According to GGA-PBEsol, the band of the Hf-O stretch of O bonded to Hf and Zr (one mode per cell) at the reacting site before the step O-HfCl3* + H2O → O-HfCl2(OH)* + HCl (earlier: HfCl4 binds at O-H and loses Cl as HCl) on hydroxylated monoclinic ZrO2(-111), with 4.5 bridging OH per nm² (1.3 nm² cell) (remark: such values missed their lab check in r2SCAN+rVV10) has a harmonic wavenumber of 722 cm⁻¹.

At the DD-PBE0 on r2SCAN geometries level, Ir_i in amorphous ZrSiO4 (charge 0 e, most stable site in each amorphous cell, cell-averaged) (remark: not checked against measurements; a learned potential made the glass) shows a solution energy relative to a free Ir atom of -2.80 eV.